## Li3Pd2H4 (I4/mmm)
r2SCAN meta-GGA results
mean atomic volume: 8.8 Å^3/atom

## Mo2Cu3O9 (Pnma)
r2SCAN meta-GGA results
density: 4.51 g/cc
formation energy with respect to competing phases: 10 meV/atom
cohesive energy E_c: 4.98 eV per atom

## Hf2YN (Cmmm)
r2SCAN meta-GGA results
magnetic moment per atom: 0.00 μ_B/atom

## KCo2Se2 (I4/mmm)
DFT (PBEsol) results
density: 5.55 g/cc
total DOS at the Fermi energy: 0.74 per eV per atom

## PdNbTi2 (P4/mmm)
PBEsol+DMFT at 600 K with a fixed double counting results
percentage of magnetic-ion-derived states at the poorer edge of the DMFT gap E_g, reported as 0 if E_g is zero or set by a wide band: 0.00 %

## Y3Ca5S8 (R-3m)
r2SCAN meta-GGA results
density: 3.40 g/cc
formation energy with respect to competing phases: 18 meV/atom
cohesive energy E_c: 5.27 eV per atom
total DOS at the Fermi energy: 0.31 per eV per atom

## Ti2SnO6 (C2/m)
r2SCAN meta-GGA results
bulk elastic modulus: 181 GPa

## PtBaH6 (R-3m), reaction: release_H2
the RPA on a reaction (on r2SCAN's orbitals) results
RPA H2 release energy: -0.41 eV per molecule

## calcium copper ruthenate (Im-3)
r2SCAN meta-GGA results
magnetic moment per atom: 0.25 μ_B/atom

## Ru2BaO6 (P-31m)
r2SCAN meta-GGA results
mean atomic volume: 14.9 Å^3/atom

## HfWSi (Pnma)
r2SCAN meta-GGA results
formation enthalpy: -0.65 eV per atom

## VPtO4 (I41md)
r2SCAN+U+rVV10 results
maximum local magnetic moment: 0.87 μB
spontaneous magnetization: 0.00 T
ferromagnetic stabilization energy relative to the lowest competing magnetic order: -4 meV per magnetic atom